When Ti3CrIr2 [P4/mmm] is calculated with r2SCAN meta-GGA, the average Bader volume of Ti is 9.5 Å^3, the average Bader volume of Cr is 15.8 Å^3 and the average Bader volume of Ir is 21.3 Å^3.
When Sr3NiGa3 [C2/m] is calculated with r2SCAN meta-GGA, the average Bader volume of Sr is 22.1 Å^3, the average Bader volume of Ni is 22.0 Å^3 and the average Bader volume of Ga is 33.0 Å^3.
When TlSrNpBr6 [P-31c] is calculated with r2SCAN+U, the average Bader volume of Tl is 35.0 Å^3, the average Bader volume of Sr is 19.8 Å^3, the average Bader volume of Np is 22.5 Å^3 and the average Bader volume of Br is 44.9 Å^3.
We ran r2SCAN meta-GGA on Pb2(CO3)F2 [Pbcn] and found that its average Bader volume of Pb is 20.6 Å^3, its average Bader volume of C is 3.1 Å^3, its average Bader volume of O is 14.3 Å^3 and its average Bader volume of F is 13.8 Å^3.
We ran r2SCAN meta-GGA on ScCo2B2 [I4/mmm] and found that its average Bader volume of Sc is 9.4 Å^3, its average Bader volume of Co is 10.9 Å^3 and its average Bader volume of B is 9.6 Å^3.
We ran r2SCAN+rVV10 on RbLaZnS3 [Cmcm] and found that its average Bader volume of Rb is 28.3 Å^3, its average Bader volume of La is 20.8 Å^3, its average Bader volume of Zn is 13.6 Å^3 and its average Bader volume of S is 34.2 Å^3.
We ran r2SCAN+U on Mo4O4(PO4)5 [Cc] and found that its average Bader volume of Mo is 8.9 Å^3, its average Bader volume of P is 2.8 Å^3 and its average Bader volume of O is 15.7 Å^3.
When Ca2LaCuSe4 [Cmcm] is calculated with r2SCAN+rVV10, the average Bader volume of Ca is 13.3 Å^3, the average Bader volume of La is 22.5 Å^3, the average Bader volume of Cu is 14.6 Å^3 and the average Bader volume of Se is 33.1 Å^3.